Computed values

[HSE06] BaLaZn2Si2 [P-3m1], (11-20) surface, 6.4 Å film: calculated band gap = 0.0 eV
[HSE06] orthorhombic Ag3TeSe4(110) slab [Pmn2_1], 11.0 Å film: electron affinity = 5.2 eV
[HISS] trigonal Mo2C (molybdenum hemicarbide) [P-31m], (10-10) face, 18.0 Å film (remark: doubtful: it includes the strain energy of another functional's geometry): surface energy = 3.5 J/m²
[r2SCAN] 2H-BaNiO3 [P63/mmc], Al substituting for Ni, 1 in 6: net spin moment of the cell = 1 μB, largest spin moment on one atom = 0.070 μB
[MS-PBEl] orthorhombic Pt2Cu5Ge [Pbam], Ag substituting for Pt (AgPt), 1 in 8: density of states within about 0.4 eV of the Fermi level = 0.333 states/eV per atom
[HSE03+SOC] tetragonal Mg3Au2In(101) slab [P4/mmm], 9.4 Å film: work function = 3.9 eV
[r2SCAN] C15 NbCo2 [Fd-3m], vanadium substituting for Co, 1 in 16: substitution energy = -0.7 eV
[r²SCAN-L] tetragonal IrCu2Al9 [P4/mmm], neutral Al on the Cu site (AlCu), 48-atom cell, from the pure elements (remark: doubtful: it includes the strain energy of another functional's geometry): formation energy = 0.2 eV
[HSE06] orthorhombic SrAg2In5 [Immm]: calculated band gap = 0.0 eV
[LDA] monoclinic Bi2Sb2S2TeSe3 [Cm]: calculated band gap = 0.4 eV
[HSE06] trigonal Mg2Pd4In3 [P-3m1], Ni substituting for Pd (NiPd) (14-fold site), 1 in 16: substitution energy = 1.1 eV
[LDA] hexagonal Y3PtZn3Si2(10-10) slab [P-62m], 11.7 Å film: density of states within about 0.2 eV of the Fermi level = 0.488 states/eV per atom
[PBEsol] tetragonal NbV4Fe5 [P4/mmm], Ru substituting for Fe (Ru_{Fe}) (14-fold site), 1 in 20: density of states within about 0.4 eV of the Fermi level = 1.095 states/eV per atom, spin polarisation near the Fermi level = 25.52 %, net spin moment of the cell = 6.117 μB, largest spin moment on one atom = 1.020 μB
[r²SCAN+D4] orthorhombic FrCuO2 [Cmcm]: volume = 23 Å³ per atom
[r2SCAN] rhombohedral SrZn2In(11-20) slab [R3m], 6.6 Å film (remark: doubtful): density of states within about 0.2 eV of the Fermi level = 0.493 states/eV per atom
[HSE06] Rb2KNiF6 [Fm-3m], neutral K vacancy, 40-atom cell: density of states within about 0.4 eV of the Fermi level = 0.068 states/eV per atom, spin polarisation near the Fermi level = 49.73 %, net spin moment of the cell = 3 μB, largest spin moment on one atom = 0.863 μB
[PBEsol] monoclinic MgZn3SeTe3 [Cm], neutral Te on the Se site (TeSe), 32-atom cell, from the pure elements: formation energy = 0.5 eV
[optB88-vdW] monoclinic CrAsS4 [C2/m]: largest spin moment on one atom = 2.900 μB
[PBEsol] orthorhombic CdHg3S3Se [Amm2]: formation energy = -0.3 eV per atom
[PBEsol] orthorhombic Hf3Ti2C2N3(010) slab [Imm2], 6.7 Å film: surface energy = 1.7 J/m²
[HSE06] trigonal AgCuAl3 [P-3m1]: density of states within about 0.4 eV of the Fermi level = 0.242 states/eV per atom
[HSE06] ZnV2O4 [I41/amd], Na substituting for V, 1 in 8 (remark: not the ground state): density of states within about 0.4 eV of the Fermi level = 0.002 states/eV per atom, net spin moment of the cell = 12 μB, largest spin moment on one atom = 1.631 μB
[HSE06] Sc8BiSbSe6 [Cmmm] (remark: doubtful: it includes the strain energy of another functional's geometry): formation energy = -1.5 eV per atom
[r²SCAN+D3(BJ)] tetragonal Hf4IrAu(110) slab [P4/mmm], 9.1 Å film: work function = 4.0 eV